{"formula": "amorphous SiO2 surface at a coverage of 4.1 OH per nm²", "case": "C atom (in a molecule with no bond to the surface; bonded to 3 H and N; one of 4 alike) of intact adsorbed SiMe2(NMe2)2, adsorbed at an areal density of 0.69/nm²", "xc": "PBEsol ΔSCF on r2SCAN+rVV10 geometries", "remark": "its lab check passed, but had no case like this; one small patch, and a learned potential made the glass; the surface is metastable, as it has a lower form", "core-level C 1s binding energy (from the vacuum level of the adsorbate-free surface, calibrated to one measured line) [eV]": 291.36}
{"formula": "O-precovered Ru(0001) (0.25 ML, hcp sites, 2×2)", "case": "C atom (in C2H6N; bonded to 3 H and N; one of 2 alike) of reacted Sn(NMe2)4 (split into C6H18N3Sn (on Ru) and C2H6N (on Ru)), adsorbed at an areal density of 0.99/nm²", "xc": "r2SCAN ΔSCF on r2SCAN+rVV10 geometries", "remark": "its lab check passed, but had no case like this; other products may be lower", "core-level C 1s binding energy (from the Fermi level, calibrated to one measured line) [eV]": 284.73}
{"formula": "amorphous HfO2 with 6.7 OH per nm²", "case": "C atom (bonded to 3 H and C) of intact adsorbed MeCHO, coverage 0.84 per nm²", "xc": "r2SCAN ΔSCF on r2SCAN+rVV10 geometries", "remark": "its lab check passed, but had no case like this; one small patch, and a learned potential made the glass; a bond of the surface opens", "core-level C 1s binding energy (from the vacuum level of the adsorbate-free surface, calibrated to one measured line) [eV]": 289.58}
{"formula": "clean (100) surface of TiN", "case": "C atom (bonded to 3 C, and to Ti of the surface) of intact adsorbed benzaldehyde, adsorbed at an areal density of 0.86/nm²", "xc": "RPBE ΔSCF on r2SCAN+rVV10 geometries", "remark": "its lab check passed, but had no case like this", "core-level C 1s binding energy (from the Fermi level, calibrated to one measured line) [eV]": 284.99}
{"formula": "gaseous phenol", "case": "C atom (bonded to H and 2 C; the 2nd highest in binding energy of 3 such; one of 2 alike), free gas-phase molecule", "xc": "RPBE ΔSCF on r2SCAN+rVV10 geometries", "core-level C 1s binding energy (from the vacuum level, calibrated to one measured line) [eV]": 290.02, "core-level C 1s binding-energy shift (relative to C bonded to 4 H in gaseous CH4) [eV]": -0.82}
{"formula": "clean Mo(110) surface", "case": "C atom (bonded to O and 2 C, and to 2 Mo of the surface) of intact adsorbed acetylacetone (enol), adsorbed at an areal density of 0.89/nm²", "xc": "RPBE ΔSCF on r2SCAN+rVV10 geometries", "remark": "its lab check passed, but had no case like this", "core-level C 1s binding energy (from the Fermi level, calibrated to one measured line) [eV]": 286.11}
{"formula": "clean (0001) face of Al2O3 in the alpha phase", "case": "C atom (bonded to H and 2 C) of intact adsorbed pyrrole, adsorbed at an areal density of 0.73/nm²", "xc": "HSE06 ΔSCF on r2SCAN+rVV10 geometries", "core-level C 1s binding energy (from the vacuum level of the adsorbate-free surface, calibrated to one measured line) [eV]": 290.03}
{"formula": "gaseous (1,5-cyclooctadiene)(ethylcyclopentadienyl)iridium (Ir(EtCp)(cod))", "case": "C atom (bonded to 3 C and Ir), free gas-phase molecule", "xc": "PBEsol ΔSCF on r2SCAN+rVV10 geometries", "remark": "its lab check passed, but lacked some of these elements", "core-level C 1s binding energy (from the vacuum level, calibrated to one measured line) [eV]": 290.32, "core-level C 1s binding-energy shift (relative to C bonded to 4 H in gaseous CH4) [eV]": -0.52}
{"formula": "amorphous InGaZnO4 surface at a coverage of 6.9 OH per nm²", "case": "C atom (in a molecule with no bond to the surface; bonded to 3 H and Si; one of 3 alike) of intact adsorbed SiMe3(NMe2), adsorbed at an areal density of 0.86/nm²", "xc": "HSE06 ΔSCF on r2SCAN+rVV10 geometries", "remark": "its lab check passed, but had no case like this; one small patch, and a learned potential made the glass; the surface is metastable, as it has a lower form", "core-level C 1s binding energy (from the vacuum level of the adsorbate-free surface, calibrated to one measured line) [eV]": 288.57}
{"formula": "clean Ir(111) surface", "case": "C atom (bonded to 2 H and C, and to Ir of the surface; one of 2 alike) of intact adsorbed C2H4, adsorbed at an areal density of 0.98/nm²", "xc": "RPBE ΔSCF on r2SCAN+rVV10 geometries", "core-level C 1s binding energy (from the Fermi level, calibrated to one measured line) [eV]": 283.06}
{"formula": "bare diamond(100), with symmetric dimers (2×1)", "case": "surface C atom (bonded to 4 C; 0.7 Å below the surface's top heavy atom; one of 16 alike)", "xc": "HSE06 ΔSCF on r2SCAN+rVV10 geometries", "core-level C 1s binding energy (from the vacuum level, calibrated to one measured line) [eV]": 290.99, "core-level C 1s binding-energy shift (relative to the substrate's own line) [eV]": -0.01}
{"formula": "Si(100)-2×1 surface saturated with H–Si–Si–OH dimers, all oriented the same way within a row", "case": "C atom (in CHF2; bonded to H and 2 F, and to O of the surface) of reacted CF2 (turned into CHF2 (with H from the slab, on O)), adsorbed at an areal density of 0.85/nm²", "xc": "r2SCAN ΔSCF on r2SCAN+rVV10 geometries", "remark": "other products may be lower; less sure, as electrons probably drifted into a level that the hole pulls down", "core-level C 1s binding energy (from the vacuum level of the adsorbate-free surface, calibrated to one measured line) [eV]": 295.39}
{"formula": "bare Rh(111)", "case": "C atom (in CHO2; bonded to 2 O, and to Rh of the surface) of reacted HCOOH (split into CHO2 (on Rh) and H (on Rh)), coverage 1.01 per nm²", "xc": "PBEsol ΔSCF on r2SCAN+rVV10 geometries", "remark": "other products may be lower", "core-level C 1s binding energy (from the Fermi level, calibrated to one measured line) [eV]": 286.87}
{"formula": "AlN(0001) with NH2 (θ = 3/4) and NH3 (θ = 1/4) coadsorbed on separate top-layer Al atoms", "case": "C atom (bonded to 3 H and Al; one of 2 alike) of intact adsorbed AlMe2Cl, adsorbed at an areal density of 1.00/nm²", "xc": "r2SCAN ΔSCF on r2SCAN+rVV10 geometries", "remark": "its lab check passed, but had no case like this; the slab has an unscreened polarization field; the slab's own field lowers the top's lines by roughly 0.55 eV against the substrate's", "core-level C 1s binding energy (from the vacuum level of the adsorbate-free surface, calibrated to one measured line) [eV]": 287.07}
{"formula": "bare C54-TiSi2(001)", "case": "C atom (bonded to H and 2 C, and to Ti of the surface; one of 4 alike) of intact adsorbed CoCp2, coverage 0.64 per nm²", "xc": "r2SCAN ΔSCF on r2SCAN+rVV10 geometries", "remark": "its lab check passed, but had no case like this; the thin slab distorts; the surface is metastable, as it has a lower form; partly dissociated, with a bond stretched by over 18%", "core-level C 1s binding energy (from the Fermi level, calibrated to one measured line) [eV]": 284.37}
{"formula": "gaseous ethoxytrimethylsilane (SiMe3(OEt))", "case": "C atom (bonded to 2 H, O and C), free gas-phase molecule", "xc": "HSE06 ΔSCF on r2SCAN+rVV10 geometries", "core-level C 1s binding energy (from the vacuum level, calibrated to one measured line) [eV]": 292.06, "core-level C 1s binding-energy shift (relative to C bonded to 4 H in gaseous CH4) [eV]": 1.22}